Calculated properties

[HSE06 (relaxed in HSE06)] F on O's site in amorphous InGaZnO4 of low density (5.53 g/cm³), at an O site originally bonded to Zn at 1.84 Å, Zn at 1.87 Å, In at 2.11 Å, Fermi level at the conduction band minimum, against ½F2 and ½O2 (remark: a learned potential made the glass; not checked against measurements; one site in one model; may include the glass's own relaxation; the ion has left its site, so it's more like an interstitial near a neutral vacancy; the glass itself moved as HSE06 relaxed it): ΔEf (charge -1) = -0.06 eV
[r2SCAN on r2SCAN+rVV10 geometries] ordinary-density a-SiO2 constructed with a bond-switching algorithm, one Ar atom, at the bottleneck of one simulation cell, within a ring of 7 Si and 7 O, centered 2.33 Å from the nearest atom of the unperturbed glass, shortest contact Ar···O 2.58 Å (remark: the same calculation in r2SCAN+rVV10 missed its lab check on average over such films; the glass is a bond-switching model): percolation barrier for permeation through the glass, measured from the free gas = 1.08 eV, Ea for diffusion (highest transition state on the easiest route through the glass vs. the most stable site) = 1.12 eV
[a mean-field microkinetic model on rev-vdW-DF2 (worse than guessing on published processes)] three-step thermal ALD of Mo on the Mo(110) surface with sequential MoBr4, O2 and H2 exposures, doses: 10 Pa for 2 s then 100 Pa for 10 s then 100 Pa for 10 s, with 5 s purges (remark: this model missed its lab check; saturation is unsure, as dense layers rebuild the surface; no growth of Mo; that may be false, as this functional puts deposition too far uphill): net areal density of Mo atoms added per cycle at 300 °C = 0.00 atoms/nm², net areal density of Mo atoms added per cycle at 400 °C = 0.047 atoms/nm²
[optB88-vdW//r2SCAN+rVV10] amorphous HfO2 with 6.7 OH per nm², reaction O-H* + HfCp2Cl2 → O-Hf(C5H5)Cl2* + CpH (HfCp2Cl2 = dichlorobis(cyclopentadienyl)hafnium) at a full inhibitor layer of aniline (bound by aniline + OH* → C6H6N* + H2O; 4.2 per nm²), less one molecule per cell,, 1.19 nm² cell (remark: not checked against measurements; one patch of a glass that a learned potential made; other bonds change too): reaction energy with the products still adsorbed, referenced to the separated reactants = -0.34 eV, reaction energy from the separated reactants to the separated products = -0.05 eV
[PBEsol ΔSCF on r2SCAN+rVV10 geometries] Ru(0001), with a quarter layer of O in hcp hollows (2×2), C atom (bonded to 2 H, N and C) of intact adsorbed BuNH2, coverage 0.99 per nm² (remark: its lab check passed, but had no case like this): C 1s core-level binding energy (CLBE, Fermi-level reference, aligned to one measured peak) = 285.56 eV